- CuPS (Cmc21, #36): HSEsol calculated E_g^dir 1.95 eV, ρ_calc 4.14 g cm⁻³, formation energy with respect to competing phases 34 meV atom⁻¹
- CuAgK2F6 (Fm-3m, #225): hybrid DFT (HSE06) calculated E_g^dir 1.96 eV, ρ_calc 3.94 g cm⁻³